## monoclinic SrCaS4 [P2/c]
HSEsol results
electron effective mass: 0.58 electron masses

## tetragonal HfIrAg2 [P4/mmm]
PBEsol results
bulk modulus: 170 GPa

## orthorhombic Co2Sn3Pb [Fmm2]
LDA results
remark: without LO-TO splitting
highest zone-center phonon: 214 cm⁻¹

## rhombohedral InAl3P2Sb2 [R3m], biaxial ε_∥ = +0.5%, (0001) plane
HSE06 results
computed smallest direct gap: 1.153 eV
energy relative to the unstrained cell: 0.568 meV/atom
mean in-plane stress, positive in tension: 0.695 GPa